{"compound": "tetragonal Y2PdZn3Ga4 intermetallic", "space_group": "P-4m2", "method": "r²SCAN", "interband ε2 (0.5 eV)": 53, "interband ε2 (0.75 eV)": 38, "interband ε2 (1 eV)": 32, "interband ε2 (1.25 eV)": 24, "interband ε2 (1.5 eV)": 23, "interband ε2 (2 eV)": 21}
{"compound": "Ba2CaBiO5", "space_group": "Cmc21", "method": "r²SCAN", "electrons per atom (filled shells, Ba 5p)": 5.9, "band centre from the Fermi level (filled shells, Ba 5p) [eV]": -11.81, "electrons per atom (filled shells, Bi 6s)": 1.4, "band centre from the Fermi level (filled shells, Bi 6s) [eV]": -9.36, "electrons per atom (filled shells, Bi 6p)": 1.3, "band centre from the Fermi level (filled shells, Bi 6p) [eV]": -4.75}
{"compound": "rhombohedral K2Co3AcF12 (potassium cobalt actinium fluoride)", "space_group": "R-3", "method": "HSE", "theoretical gap of one spin [eV]": 6.95}
{"compound": "Pb4La2O7", "space_group": "P-1", "method": "r2SCAN+rVV10", "electrons per atom (filled shells, Pb 6s)": 1.6, "band centre from the valence band top (filled shells, Pb 6s) [eV]": -5.83, "electrons per atom (filled shells, Pb 6p)": 1.2, "band centre from the valence band top (filled shells, Pb 6p) [eV]": -2.36, "electrons per atom (filled shells, La 5d)": 1.1, "band centre from the valence band top (filled shells, La 5d) [eV]": -2.30}
{"compound": "Sr2Bi3V3O14", "space_group": "P-1", "method": "r²SCAN", "electrons per atom (filled shells, Bi 6s)": 1.7, "band centre from the valence band top (filled shells, Bi 6s) [eV]": -7.78, "electrons per atom (filled shells, Bi 6p)": 1.3, "band centre from the valence band top (filled shells, Bi 6p) [eV]": -3.41, "electrons per atom (filled shells, V 3d)": 3.0, "band centre from the valence band top (filled shells, V 3d) [eV]": -3.22}
{"compound": "tetragonal AlZnIr2Co2Zr2", "space_group": "P-4m2", "method": "r²SCAN", "mean Bader basin volume (Zr) [Å³]": 12.1, "mean Bader basin volume (Co) [Å³]": 14.2, "mean Bader basin volume (Ir) [Å³]": 24.2, "mean Bader basin volume (Zn) [Å³]": 12.2, "mean Bader basin volume (Al) [Å³]": 6.8}
{"compound": "tetragonal Fr2KNbTe4 (francium potassium niobium telluride)", "space_group": "I-42m", "method": "r2SCAN+rVV10 shifted to the HSE06 gap", "refractive index at 589 nm (across c)": 2.90, "refractive index at 589 nm (along c)": 2.93}
{"compound": "trigonal EuZn2P2 (europium zinc phosphide)", "space_group": "P-3m1", "system": "151Eu Mössbauer parameters", "method": "r²SCAN", "isomer shift against EuF3 (Eu) [mm/s]": -10.0, "quadrupole coupling (Eu) [mm/s]": -1.19, "field gradient Vzz (Eu) [×10²¹ V/m²]": -0.95, "field gradient's asymmetry (Eu)": 0.00}
{"compound": "InSn4As5", "space_group": "R3m", "method": "HSE", "theoretical least direct gap [eV]": 0.75, "theoretical band gap with spin-orbit coupling [eV]": 0.61, "theoretical least direct gap with spin-orbit coupling [eV]": 0.70}
{"compound": "tetragonal NaPt2Ga2 intermetallic", "space_group": "P4/mbm", "method": "r²SCAN", "states at the Fermi level per eV per atom of its element (Pt 5d)": 0.22, "states at the Fermi level per eV per atom of its element (Ga 4s)": 0.039, "states at the Fermi level per eV per atom of its element (Ga 4p)": 0.29}
{"compound": "hexagonal Ca3Ba3As4P2", "space_group": "P-62m", "method": "r2SCAN+rVV10 shifted to the HSE06 gap", "theoretical onset above band gap [eV]": 0.71, "onset of direct absorption at 10 per μm [eV]": 2.19, "direct absorption at 589 nm [per μm]": 7.5, "efficiency of an ideal solar cell 0.5 μm thick by direct absorption [%]": 14.8}
{"compound": "orthorhombic La2InSn intermetallic", "space_group": "Amm2", "method": "r²SCAN", "resistivity times mean free path along worst axis [×10⁻¹⁶ Ω m²]": 60.3, "spin polarisation of current [%]": 65}
{"compound": "Zr2PtGa8", "space_group": "P4/mmm", "method": "r²SCAN", "plasma frequency [eV]": 4.75, "rms Fermi velocity [×10⁵ m/s]": 7.33, "resistivity times mean free path [×10⁻¹⁶ Ω m²]": 16.8, "lowest plasma frequency [eV]": 3.38, "highest plasma frequency [eV]": 5.31, "resistivity times mean free path along best axis [×10⁻¹⁶ Ω m²]": 13.7}
{"compound": "rhombohedral Ba6RuAu intermetallic", "space_group": "R-3", "method": "r²SCAN", "shear modulus [GPa]": 7.3, "Young's modulus [GPa]": 18.5, "Poisson ratio": 0.26, "density [g/cm³]": 4.69, "hydrostatic bulk modulus [GPa]": 12.6, "universal anisotropy index": 0.79}
{"compound": "rhombohedral V3Cr3Sn2 intermetallic", "space_group": "R32", "method": "r²SCAN", "formation energy [eV per atom]": 0.00}
{"compound": "trigonal TlCaYCl6 (thallium calcium yttrium chloride)", "space_group": "P-31c", "method": "r2SCAN+rVV10", "electrons per atom (filled shells, Tl 6s)": 2.0, "band centre from the valence band top (filled shells, Tl 6s) [eV]": -2.71, "electrons per atom (filled shells, Tl 6p)": 0.7, "electrons per atom (filled shells, Y 4d)": 1.6, "electrons per atom (filled shells, Cl 3p)": 5.5, "band centre from the valence band top (filled shells, Cl 3p) [eV]": -1.94}
{"compound": "monoclinic Sr3Pd4In7 intermetallic", "space_group": "C2/m", "method": "r²SCAN", "formation energy [eV per atom]": -0.65}
{"compound": "tetragonal CuK5O2S", "space_group": "P4/mmm", "method": "HSE", "theoretical least direct gap [eV]": 2.79, "theoretical band gap with spin-orbit coupling [eV]": 2.72}
{"compound": "monoclinic Li8CoN3 (lithium cobalt nitride)", "space_group": "C2/m", "method": "r²SCAN", "electrons per atom (filled shells, Co 3d)": 7.6, "band centre from the valence band top (filled shells, Co 3d) [eV]": -1.86, "electrons per atom (filled shells, N 2p)": 4.8, "band centre from the valence band top (filled shells, N 2p) [eV]": -2.50}
{"compound": "cubic caesium hydride (CsH)", "space_group": "Pm-3m", "method": "r2SCAN+rVV10", "formation energy [eV per atom]": -0.30, "observed": "CsH (rock-salt, Fm-3m): formation enthalpy -54.2 kJ/mol (298 K)"}
{"compound": "Pd3Pt2In", "space_group": "P21/m", "method": "r²SCAN", "unscreened plasma energy of free electrons [eV]": 4.42, "least unscreened plasma energy over polarisations [eV]": 4.14, "plasmonic quality −ε1/ε2 at 633 nm": 0.59, "sunlight absorbed by an opaque piece [%]": 31, "daylight through a 10 nm film [%]": 24, "width of hyperbolic range [eV]": 0.00}
{"compound": "monoclinic Zn3PBr2F", "space_group": "Pm", "method": "r2SCAN+rVV10", "electrons per atom (filled shells, F 2p)": 5.8, "band centre from the valence band top (filled shells, F 2p) [eV]": -5.00}
{"compound": "MnSiO3", "space_group": "P21/c", "method": "HSE", "sizes of the largest moments within atomic spheres (Mn) [μB]": 4.24}
{"compound": "trigonal PdK2As2Se6", "space_group": "P-3", "method": "r2SCAN+rVV10", "electrons per atom (filled shells, K 3p)": 6.0, "band centre from the valence band top (filled shells, K 3p) [eV]": -13.85, "electrons per atom (filled shells, Pd 4d)": 8.7, "band centre from the valence band top (filled shells, Pd 4d) [eV]": -4.00, "electrons per atom (filled shells, As 4s)": 1.8, "band centre from the valence band top (filled shells, As 4s) [eV]": -10.60}